Computed values

In-Ga-O in the amorphous phase (In:Ga at. ratio 1:1), O atom (bonded to 1 In and 3 Ga; 3.67 Å from the defect) at interstitial H (charge -1; as a hydroxyl; nearest metals Ga at 2.5 Å, In at 2.5 Å, In at 2.7 Å, In at 2.7 Å and In at 2.8 Å) / DFT (r2SCAN) (remark: not checked against measurements; a learned potential made the glass; it may ionize in a larger cell; metals trap two of the electrons, and in HSE06 such forms are almost never as stable as charge +1; includes a lasting rearrangement of the glass; without the cell's charged background, about 0.2 eV higher per unit of positive charge; with the core hole its sign may differ) / initial-state oxygen 1s core-electron binding energy minus its mean value in the film without defects: -0.20 eV / initial-state O 1s core-level binding energy shift relative to the same atom in the defect-free structure: 0.24 eV
amorphous mixed oxide of indium, gallium and zinc in the atomic proportions 3:1:2, O atom (bonded to 1 In and 2 Ga; 3.21 Å from the defect) at interstitial H (charge +1; as a hydroxyl; nearest metals Zn at 2.3 Å, Zn at 2.5 Å, Zn at 2.8 Å, Ga at 3.1 Å and Zn at 3.1 Å) / DFT (r2SCAN) (remark: not checked against measurements; a learned potential made the glass; without the cell's charged background, about 0.2 eV higher per unit of positive charge; with the core hole its sign may differ) / initial-state oxygen 1s core-electron binding energy minus its mean value in the film without defects: 0.14 eV / initial-state O 1s core-level binding energy shift relative to the same atom in the defect-free structure: 0.02 eV
amorphous InGaZnO4 of low density (5.53 g/cm³), O atom (bonded to 2 Ga and 1 Zn; 3.70 Å from the defect) at two interstitial H from a split H2 (charge 0; as one H on metal and a hydroxyl; the metals nearest to either H are Zn at 1.6 Å, Ga at 2.4 Å, Zn at 2.5 Å, Ga at 2.6 Å and Zn at 2.7 Å) / DFT (r2SCAN) (remark: not checked against measurements; a learned potential made the glass; with the core hole its sign may differ) / initial-state oxygen 1s core-electron binding energy minus its mean value in the film without defects: -0.24 eV / initial-state O 1s core-level binding energy shift relative to the same atom in the defect-free structure: 0.16 eV
amorphous mixed oxide of indium, gallium and zinc in the atomic proportions 2:1:3, O atom (bonded to 2 In and 2 Zn; 3.80 Å from the defect) at an O vacancy (charge +2; the missing O was bonded to 2 In and 2 Zn; nearest metals Zn at 2.1 Å, In at 2.3 Å, In at 2.3 Å, Zn at 2.4 Å and Zn at 3.5 Å) / DFT (r2SCAN) (remark: not checked against measurements; a learned potential made the glass; without the cell's charged background, about 0.2 eV higher per unit of positive charge; with the core hole its sign may differ) / initial-state oxygen 1s core-electron binding energy minus its mean value in the film without defects: -0.05 eV / initial-state O 1s core-level binding energy shift relative to the same atom in the defect-free structure: -0.09 eV
Ga-Zn-O in the amorphous phase (Ga:Zn at. ratio 1:5), O atom (bonded to 1 Ga and 2 Zn; to 1 Ga and 3 Zn without the defect; 2.85 Å from the defect) at an O vacancy holding two H (charge 0; as two H on metals; the missing O was bonded to 1 Ga and 3 Zn; nearest metals Ga at 1.8 Å, Zn at 2.0 Å, Zn at 2.7 Å, Zn at 2.8 Å and Zn at 3.1 Å) / DFT (r2SCAN) (remark: not checked against measurements; a learned potential made the glass; with the core hole its sign may differ) / initial-state oxygen 1s core-electron binding energy minus its mean value in the film without defects: -0.21 eV / initial-state O 1s core-level binding energy shift relative to the same atom in the defect-free structure: -0.09 eV
amorphous mixed oxide of indium, gallium and zinc in the atomic proportions 2:3:1, O atom (bonded to 1 In and 2 Ga; 3.22 Å from the defect) at an O vacancy (charge 0; the missing O was bonded to 1 In and 2 Ga; nearest metals Ga at 1.6 Å, In at 1.7 Å, Ga at 2.2 Å, Zn at 2.9 Å and In at 3.1 Å) / DFT (r2SCAN) (remark: not checked against measurements; a learned potential made the glass; with the core hole its sign may differ) / initial-state oxygen 1s core-electron binding energy minus its mean value in the film without defects: -0.05 eV / initial-state O 1s core-level binding energy shift relative to the same atom in the defect-free structure: -0.15 eV
amorphous mixed oxide of indium, gallium and zinc in the atomic proportions 5:1:6, O atom (bonded to 4 In; to 3 In without the defect; 3.64 Å from the defect) at interstitial H (charge +1; as a hydroxyl; nearest metals In at 2.6 Å, In at 2.7 Å, In at 2.7 Å, Zn at 2.9 Å and Ga at 2.9 Å) / DFT (r2SCAN) (remark: not checked against measurements; a learned potential made the glass; includes a lasting rearrangement of the glass; without the cell's charged background, about 0.2 eV higher per unit of positive charge; with the core hole its sign may differ) / initial-state oxygen 1s core-electron binding energy minus its mean value in the film without defects: -0.35 eV / initial-state O 1s core-level binding energy shift relative to the same atom in the defect-free structure: 0.29 eV
In-Ga-O in the amorphous phase (In:Ga at. ratio 1:5), O atom (bonded to 3 Ga; 3.85 Å from the defect) at interstitial H (charge +1; as a hydroxyl; nearest metals Ga at 2.5 Å, In at 2.6 Å, Ga at 2.6 Å, Ga at 2.7 Å and In at 2.8 Å) / DFT (r2SCAN) (remark: not checked against measurements; a learned potential made the glass; without the cell's charged background, about 0.2 eV higher per unit of positive charge; with the core hole its sign may differ) / initial-state oxygen 1s core-electron binding energy minus its mean value in the film without defects: 0.91 eV / initial-state O 1s core-level binding energy shift relative to the same atom in the defect-free structure: 0.15 eV
In-Zn-O in the amorphous phase (In:Zn at. ratio 2:1), O atom (bonded to 3 In; to 3 In and 1 Zn without the defect; 2.61 Å from the defect) at an O vacancy holding two H (charge +2; as one H on metal and a hydroxyl; the missing O was bonded to 4 In; nearest metals In at 2.1 Å, In at 2.3 Å, In at 2.3 Å, In at 2.7 Å and Zn at 3.7 Å) / DFT (r2SCAN) (remark: not checked against measurements; a learned potential made the glass; without the cell's charged background, about 0.2 eV higher per unit of positive charge; with the core hole its sign may differ) / initial-state oxygen 1s core-electron binding energy minus its mean value in the film without defects: 0.37 eV / initial-state O 1s core-level binding energy shift relative to the same atom in the defect-free structure: 0.37 eV
Ga-Zn-O in the amorphous phase (Ga:Zn at. ratio 5:1), O atom (bonded to 3 Ga; 2.00 Å from the defect) at an O vacancy (charge +2; the missing O was bonded to 3 Ga; nearest metals Ga at 1.7 Å, Ga at 2.4 Å, Ga at 2.7 Å, Ga at 2.9 Å and Ga at 3.2 Å) / DFT (r2SCAN) (remark: not checked against measurements; a learned potential made the glass; without the cell's charged background, about 0.2 eV higher per unit of positive charge; with the core hole its sign may differ) / initial-state oxygen 1s core-electron binding energy minus its mean value in the film without defects: 0.43 eV / initial-state O 1s core-level binding energy shift relative to the same atom in the defect-free structure: 0.47 eV
In-Ga-O in the amorphous phase (In:Ga at. ratio 2:1), O atom (bonded to 4 In; 2.29 Å from the defect) at an O vacancy (charge +2; the missing O was bonded to 2 In and 1 Ga; nearest metals Ga at 2.0 Å, In at 2.0 Å, In at 2.5 Å, In at 3.4 Å and In at 3.4 Å) / DFT (r2SCAN) (remark: not checked against measurements; a learned potential made the glass; without the cell's charged background, about 0.2 eV higher per unit of positive charge; with the core hole its sign may differ) / initial-state oxygen 1s core-electron binding energy minus its mean value in the film without defects: 0.60 eV / initial-state O 1s core-level binding energy shift relative to the same atom in the defect-free structure: 0.66 eV
amorphous In-Zn oxide (In:Zn = 5:1), O atom (bonded to 3 In; to 4 In without the defect; 3.64 Å from the defect) at interstitial H (charge +1; as a hydroxyl; nearest metals Zn at 2.3 Å, In at 2.4 Å, In at 2.4 Å, In at 2.6 Å and In at 3.7 Å) / DFT (r2SCAN) (remark: not checked against measurements; a learned potential made the glass; without the cell's charged background, about 0.2 eV higher per unit of positive charge; with the core hole its sign may differ) / initial-state oxygen 1s core-electron binding energy minus its mean value in the film without defects: -0.19 eV / initial-state O 1s core-level binding energy shift relative to the same atom in the defect-free structure: -0.03 eV
amorphous mixed oxide of indium, gallium and zinc in the atomic proportions 1:3:2, O atom (bonded to 1 In and 2 Ga; 3.40 Å from the defect) at an O vacancy (charge 0; the missing O was bonded to 1 In, 2 Ga and 1 Zn; nearest metals In at 1.6 Å, Ga at 2.0 Å, Zn at 2.1 Å, Ga at 2.2 Å and Zn at 3.6 Å) / DFT (r2SCAN) (remark: not checked against measurements; a learned potential made the glass; with the core hole its sign may differ) / initial-state oxygen 1s core-electron binding energy minus its mean value in the film without defects: 0.11 eV / initial-state O 1s core-level binding energy shift relative to the same atom in the defect-free structure: 0.13 eV
amorphous mixed oxide of indium, gallium and zinc in the atomic proportions 2:1:2, O atom (bonded to 2 In and 2 Zn; 2.67 Å from the defect) at an O vacancy (charge 0; the missing O was bonded to 2 In, 1 Ga and 1 Zn; nearest metals Zn at 1.5 Å, Ga at 1.6 Å, In at 2.7 Å, In at 2.7 Å and Zn at 3.2 Å) / DFT (r2SCAN) (remark: not checked against measurements; a learned potential made the glass; with the core hole its sign may differ) / initial-state oxygen 1s core-electron binding energy minus its mean value in the film without defects: -0.11 eV / initial-state O 1s core-level binding energy shift relative to the same atom in the defect-free structure: 0.24 eV
amorphous In-Ga-Zn oxide (In:Ga:Zn = 4:1:1), O atom (bonded to 3 In; 3.80 Å from the defect) at an O vacancy (charge 0; the missing O was bonded to 4 In; nearest metals In at 1.8 Å, In at 2.0 Å, In at 2.4 Å, In at 2.7 Å and In at 3.6 Å) / DFT (r2SCAN) (remark: not checked against measurements; a learned potential made the glass; it may ionize in a larger cell; with the core hole its sign may differ) / initial-state oxygen 1s core-electron binding energy minus its mean value in the film without defects: -0.26 eV / initial-state O 1s core-level binding energy shift relative to the same atom in the defect-free structure: -0.07 eV
amorphous Ga-Zn oxide (Ga:Zn = 2:1), O atom (bonded to 2 Ga and 1 Zn; 3.64 Å from the defect) at an O vacancy holding two H (charge +2; as one H on metal and a hydroxyl; the missing O was bonded to 2 Ga and 1 Zn; nearest metals Ga at 1.7 Å, Zn at 2.0 Å, Ga at 2.5 Å, Zn at 2.9 Å and Ga at 3.1 Å) / DFT (r2SCAN) (remark: not checked against measurements; a learned potential made the glass; includes a lasting rearrangement of the glass; without the cell's charged background, about 0.2 eV higher per unit of positive charge; with the core hole its sign may differ) / initial-state oxygen 1s core-electron binding energy minus its mean value in the film without defects: 0.24 eV / initial-state O 1s core-level binding energy shift relative to the same atom in the defect-free structure: 0.13 eV
amorphous Ga-Zn oxide (Ga:Zn = 1:1), O atom (bonded to 2 Ga and 1 Zn; 2.45 Å from the defect) at interstitial H (charge -1; as a hydroxyl; nearest metals Zn at 2.4 Å, Ga at 2.4 Å, Zn at 2.4 Å, Zn at 2.6 Å and Ga at 3.2 Å) / DFT (r2SCAN) (remark: not checked against measurements; a learned potential made the glass; metals trap two of the electrons; includes a lasting rearrangement of the glass; without the cell's charged background, about 0.2 eV higher per unit of positive charge; with the core hole its sign may differ) / initial-state oxygen 1s core-electron binding energy minus its mean value in the film without defects: -0.25 eV / initial-state O 1s core-level binding energy shift relative to the same atom in the defect-free structure: -0.36 eV
amorphous-phase Ga₂O₃, O atom (bonded to 3 Ga; 2.61 Å from the defect) at an O vacancy with one H 2.9 Å away (charge -1; as H on metal; the missing O was bonded to 3 Ga; the metals nearest to the vacant site are Ga at 1.3 Å, Ga at 1.6 Å, Ga at 2.6 Å, Ga at 3.5 Å and Ga at 3.5 Å) / DFT (r2SCAN) (remark: not checked against measurements; a learned potential made the glass; metals trap two of the electrons; without the cell's charged background, about 0.2 eV higher per unit of positive charge; with the core hole its sign may differ) / initial-state oxygen 1s core-electron binding energy minus its mean value in the film without defects: -0.14 eV / initial-state O 1s core-level binding energy shift relative to the same atom in the defect-free structure: -0.16 eV
In-Zn-O in the amorphous phase (In:Zn at. ratio 1:5), O atom (bonded to 4 Zn; 3.93 Å from the defect) at interstitial H (charge -1; as a hydroxyl; nearest metals Zn at 2.4 Å, Zn at 2.6 Å, Zn at 2.7 Å, Zn at 2.9 Å and Zn at 3.0 Å) / DFT (r2SCAN) (remark: not checked against measurements; a learned potential made the glass; it may ionize in a larger cell; metals trap two of the electrons, and in HSE06 such forms are almost never as stable as charge +1; without the cell's charged background, about 0.2 eV higher per unit of positive charge; with the core hole its sign may differ) / initial-state oxygen 1s core-electron binding energy minus its mean value in the film without defects: -0.12 eV / initial-state O 1s core-level binding energy shift relative to the same atom in the defect-free structure: -0.09 eV
In-Ga-O in the amorphous phase (In:Ga at. ratio 1:2), O atom (of a hydroxyl; neighbours Ga at 1.87 Å (which has 4 O), Ga at 1.96 Å (6 O); H at 0.976 Å; 0.98 Å from the defect) at interstitial H (charge +1; as a hydroxyl; nearest metals Ga at 2.4 Å, Ga at 2.5 Å, In at 3.0 Å, Ga at 3.2 Å and Ga at 3.3 Å) / DFT (r2SCAN) (remark: not checked against measurements; a learned potential made the glass; includes a lasting rearrangement of the glass; without the cell's charged background, about 0.2 eV higher per unit of positive charge; with the core hole its sign may differ) / initial-state oxygen 1s core-electron binding energy minus its mean value in the film without defects: 0.86 eV / initial-state O 1s core-level binding energy shift relative to the same atom in the defect-free structure: 0.95 eV
amorphous mixed oxide of indium, gallium and zinc in the atomic proportions 1:4:1, O atom (bonded to 1 In and 3 Ga; 3.20 Å from the defect) at interstitial H (charge -1; as a hydroxyl; nearest metals Ga at 2.4 Å, Ga at 2.7 Å, In at 2.8 Å, In at 3.0 Å and Ga at 3.1 Å) / DFT (r2SCAN) (remark: not checked against measurements; a learned potential made the glass; metals trap two of the electrons, and in HSE06 such forms are almost never as stable as charge +1; without the cell's charged background, about 0.2 eV higher per unit of positive charge; with the core hole its sign may differ) / initial-state oxygen 1s core-electron binding energy minus its mean value in the film without defects: 0.52 eV / initial-state O 1s core-level binding energy shift relative to the same atom in the defect-free structure: 0.02 eV
Ga-Zn-O in the amorphous phase (Ga:Zn at. ratio 1:2), O atom (bonded to 1 Ga and 2 Zn; 3.53 Å from the defect) at interstitial H (charge -1; as a hydroxyl; nearest metals Ga at 2.4 Å, Zn at 2.5 Å, Zn at 2.5 Å, Zn at 2.7 Å and Zn at 2.7 Å) / DFT (r2SCAN) (remark: not checked against measurements; a learned potential made the glass; metals trap two of the electrons, and in HSE06 such forms are almost never as stable as charge +1; includes a lasting rearrangement of the glass; without the cell's charged background, about 0.2 eV higher per unit of positive charge; with the core hole its sign may differ) / initial-state oxygen 1s core-electron binding energy minus its mean value in the film without defects: -0.62 eV / initial-state O 1s core-level binding energy shift relative to the same atom in the defect-free structure: 0.00 eV
In-Ga-O in the amorphous phase (In:Ga at. ratio 3:1), O atom (of a hydroxyl; neighbours Ga at 1.95 Å (which has 6 O), In at 2.18 Å (6 O); H at 0.984 Å; 0.98 Å from the defect) at two interstitial H from a split H2 (charge 0; as one H on metal and a hydroxyl; the metals nearest to either H are In at 1.9 Å, In at 2.4 Å, Ga at 2.4 Å, In at 2.5 Å and In at 2.9 Å) / DFT (r2SCAN) (remark: not checked against measurements; a learned potential made the glass; with the core hole its sign may differ) / initial-state oxygen 1s core-electron binding energy minus its mean value in the film without defects: 0.49 eV / initial-state O 1s core-level binding energy shift relative to the same atom in the defect-free structure: 1.01 eV
In-Zn-O in the amorphous phase (In:Zn at. ratio 1:3), O atom (bonded to 2 In and 2 Zn; 3.37 Å from the defect) at an O vacancy (charge +2; the missing O was bonded to 1 In and 3 Zn; nearest metals Zn at 2.1 Å, Zn at 2.1 Å, In at 2.5 Å, Zn at 2.8 Å and In at 3.3 Å) / DFT (r2SCAN) (remark: not checked against measurements; a learned potential made the glass; without the cell's charged background, about 0.2 eV higher per unit of positive charge; with the core hole its sign may differ) / initial-state oxygen 1s core-electron binding energy minus its mean value in the film without defects: 0.19 eV / initial-state O 1s core-level binding energy shift relative to the same atom in the defect-free structure: 0.02 eV
amorphous In-Ga-Zn oxide (In:Ga:Zn = 5:1:3), O atom (of a hydroxyl; neighbours In at 2.24 Å (which has 5 O), In at 2.25 Å (6 O), In at 2.26 Å (5 O); H at 1.023 Å; 1.02 Å from the defect) at an O vacancy holding two H (charge +2; as one H on metal and a hydroxyl; the missing O was bonded to 2 In and 2 Zn; nearest metals In at 1.9 Å, Zn at 2.1 Å, Zn at 2.2 Å, In at 2.6 Å and Zn at 3.7 Å) / DFT (r2SCAN) (remark: not checked against measurements; a learned potential made the glass; without the cell's charged background, about 0.2 eV higher per unit of positive charge; with the core hole its sign may differ) / initial-state oxygen 1s core-electron binding energy minus its mean value in the film without defects: 0.66 eV / initial-state O 1s core-level binding energy shift relative to the same atom in the defect-free structure: 1.19 eV
amorphous mixed oxide of indium, gallium and zinc in the atomic proportions 2:1:1, O atom (bonded to 2 Ga and 1 Zn; to 2 Ga and 2 Zn without the defect; 2.27 Å from the defect) at an O vacancy holding two H (charge 0; as two H on metals; the missing O was bonded to 1 In, 2 Ga and 1 Zn; nearest metals Ga at 1.7 Å, Zn at 1.8 Å, In at 2.2 Å, Ga at 3.1 Å and In at 3.7 Å) / DFT (r2SCAN) (remark: not checked against measurements; a learned potential made the glass; with the core hole its sign may differ) / initial-state oxygen 1s core-electron binding energy minus its mean value in the film without defects: 0.18 eV / initial-state O 1s core-level binding energy shift relative to the same atom in the defect-free structure: -0.13 eV
amorphous mixed oxide of indium, gallium and zinc in the atomic proportions 1:2:1, O atom (bonded to 2 In and 1 Zn; 3.29 Å from the defect) at an O vacancy (charge 0; the missing O was bonded to 1 In and 2 Ga; nearest metals Ga at 1.6 Å, In at 1.9 Å, Ga at 2.4 Å, Zn at 2.8 Å and In at 3.6 Å) / DFT (r2SCAN) (remark: not checked against measurements; a learned potential made the glass; with the core hole its sign may differ) / initial-state oxygen 1s core-electron binding energy minus its mean value in the film without defects: -0.71 eV / initial-state O 1s core-level binding energy shift relative to the same atom in the defect-free structure: -0.29 eV
amorphous-phase In₂O₃, O atom (bonded to 4 In; 3.11 Å from the defect) at an O vacancy with one H 2.1 Å away (charge -1; as H on metal; the missing O was bonded to 3 In; the metals nearest to the vacant site are In at 1.6 Å, In at 1.8 Å, In at 2.1 Å, In at 3.6 Å and In at 3.8 Å) / DFT (r2SCAN) (remark: not checked against measurements; a learned potential made the glass; it may ionize in a larger cell; metals trap two of the electrons, and in HSE06 such forms are almost never as stable as charge +1; without the cell's charged background, about 0.2 eV higher per unit of positive charge; with the core hole its sign may differ) / initial-state oxygen 1s core-electron binding energy minus its mean value in the film without defects: -0.05 eV / initial-state O 1s core-level binding energy shift relative to the same atom in the defect-free structure: -0.03 eV
amorphous In-Ga-Zn oxide (In:Ga:Zn = 3:2:1), O atom (bonded to 2 In and 1 Ga; 3.81 Å from the defect) at an O vacancy holding one H (charge -1; as H on metal; the missing O was bonded to 2 In, 1 Ga and 1 Zn; nearest metals Ga at 2.1 Å, In at 2.1 Å, Zn at 2.5 Å, In at 2.5 Å and In at 3.6 Å) / DFT (r2SCAN) (remark: not checked against measurements; a learned potential made the glass; metals trap two of the electrons, and in HSE06 such forms are almost never as stable as charge +1; includes a lasting rearrangement of the glass; without the cell's charged background, about 0.2 eV higher per unit of positive charge; with the core hole its sign may differ) / initial-state oxygen 1s core-electron binding energy minus its mean value in the film without defects: 0.05 eV / initial-state O 1s core-level binding energy shift relative to the same atom in the defect-free structure: -0.48 eV
amorphous In-Zn oxide (In:Zn = 1:2), O atom (bonded to 4 Zn; 3.92 Å from the defect) at an O vacancy (charge +2; the missing O was bonded to 1 In and 3 Zn; nearest metals Zn at 1.9 Å, Zn at 2.3 Å, In at 2.3 Å, Zn at 2.6 Å and Zn at 2.9 Å) / DFT (r2SCAN) (remark: not checked against measurements; a learned potential made the glass; without the cell's charged background, about 0.2 eV higher per unit of positive charge; with the core hole its sign may differ) / initial-state oxygen 1s core-electron binding energy minus its mean value in the film without defects: 0.09 eV / initial-state O 1s core-level binding energy shift relative to the same atom in the defect-free structure: -0.01 eV
In-Zn-O in the amorphous phase (In:Zn at. ratio 1:1), O atom (bonded to 1 In and 3 Zn; 2.81 Å from the defect) at an O vacancy with one H 4.1 Å away (charge -1; as H on metal; the missing O was bonded to 2 In and 2 Zn; the metals nearest to the vacant site are Zn at 1.6 Å, In at 1.8 Å, In at 2.5 Å, In at 3.1 Å and Zn at 3.3 Å) / DFT (r2SCAN) (remark: not checked against measurements; a learned potential made the glass; metals trap two of the electrons, and in HSE06 such forms are almost never as stable as charge +1; without the cell's charged background, about 0.2 eV higher per unit of positive charge; with the core hole its sign may differ) / initial-state oxygen 1s core-electron binding energy minus its mean value in the film without defects: -0.22 eV / initial-state O 1s core-level binding energy shift relative to the same atom in the defect-free structure: -0.02 eV